Simulation summary

Compound, Symmetry, Method, CIE 1976 lightness, Colour parameter a*, Colour coordinate b*, C* (CIELAB color)
HoPtGe2, "Immm, no. 71", DFT (r2SCAN), 75, 0.00, 1, 1
ordered CaPtAs0.5P0.5, "Pmc21, no. 26", DFT (r2SCAN), 73, 2, -1, 2
Pd5Pt6Bi, "Immm, no. 71", DFT (r2SCAN), 86, 0.00, 4, 4
La7Al, "Fm-3m, no. 225", DFT (r2SCAN), 90, -3, 2, 4
Zr2Pd3Pt4, "C2/m, no. 12", DFT (r2SCAN), 79, 1, 2, 2
La2Pd4AgGe3, "P-4m2, no. 115", DFT (r2SCAN), 74, 0.00, 6, 6
SrPdZn3, "Cmcm, no. 63", DFT (r2SCAN), 90, -1, 5, 5
Ni9AlSb2, P4/mmm, DFT (r2SCAN), 84, 0.00, 10, 10